Calculated properties

Compound, Space group, Method, Re εr at 633 nm wavelength, Imaginary relative permittivity (2nk) at 633 nm
CuNiS2, Pmn21, r²SCAN, -7.2, 18
Nb₂Ru₂Y, I4/mmm, r²SCAN, 7.0, 21
CaIn₄La₂Sr, R3̄m, r²SCAN, -7.6, 29
CoRu₂Zr₃, P4/mmm, r²SCAN, 7.0, 21
AuCuZn₃, Cmcm, r²SCAN, -18, 17
Ag₅Y₂Zn₅, Pmmm, r²SCAN, -11, 9.3
AlO₆RhSr₂, Fm3̄m, r²SCAN, 2.3, 2.9
GaIr₂SiSr, P4/nmm, r²SCAN, 1.3, 21
CCuY, C2/m, r²SCAN, -0.74, 13
GaRuSc, P6̄2m, r²SCAN, -2.6, 24
Ir₂Ta₅Ti, P4̄m2, r²SCAN, 5.3, 39
Ga₃RhSc₂, Fmmm, r²SCAN, -0.24, 21
PtAu5Zn8, I-4, r²SCAN, -25, 17
CoFeIrNi, Pmmm, r²SCAN, -8.8, 33
Ni6ZnGa, P4/mmm, r²SCAN, -12, 22
Au₂Pd₂Sc₃, C2/m, r²SCAN, -0.57, 13
Bi₂Ga₃, R3̄c, r²SCAN+rVV10, -5.6, 35
Mg3RhAg, Cmcm, r²SCAN, -7.0, 10
Ca3NiIn3Si2, P-62m, r²SCAN, 2.3, 27
S₃Si₂TeY₆, C2/m, r²SCAN, 3.4, 8.7
HfZn2Ga, P4/mmm, r²SCAN, 11, 15
C₃Hf₂V₂, C2/m, r²SCAN, -0.12, 18
Pt₂RhSi, Fmmm, r²SCAN, 2.4, 29
Sr3Pd3Sb, Cmcm, r²SCAN, 0.72, 12
Sr2Ca2Mg3, Cmmm, r²SCAN, -5.6, 8.4
CuGaMnZn, Pmmm, r²SCAN, -4.1, 25
RhY₂, Pnma, r²SCAN, 4.2, 14
CaPtSi3, I4mm, r²SCAN, -2.6, 14
BaGe₂MgPt, I4̄m2, r²SCAN, 4.9, 16
Ag₂Ba₂Sn, C2/c, r²SCAN, -1.9, 16
YTiRu2, P4/mmm, r²SCAN, 9.1, 25
La₂MgNSn, P4/mmm, r²SCAN, 3.3, 16